{"formula": "gas-phase dissociation GeCl3(StBu) → GeCl2(StBu) + Cl", "xc": "ωB97M-V//ωB97X-D3(BJ)", "remark": "not checked against measurements", "dissociation energy at 0 K [eV]": 3.78}
{"formula": "the reaction CH3CH(CH3)O* → CH3C(CH3)O* + H* on W(110)", "xc": "optB88-vdW//rev-vdW-DF2", "remark": "not checked against measurements", "reaction energy for separately adsorbed reactants and products [eV]": -0.04}
{"formula": "overall reaction RuO₄(g) + 8 HCOOH(g) → Ru(s) + 8 CO₂(g) + 4 H₂(g) + 4 H₂O(g)", "xc": "CCSD(T) with measured sublimation enthalpies", "ΔH(298 K) of reaction [eV]": -9.05}
{"formula": "L12 trinickel silicide", "xc": "HSE06", "remark": "not checked against measurements; this method has a lower state, which isn't used", "Fermi surface area (both spin channels included) [Å⁻²]": 9.37, "mean Fermi velocity vF [×10⁵ m/s]": 2.34, "electronic density of states at the Fermi energy, N(EF) [states/(eV atom)]": 0.348}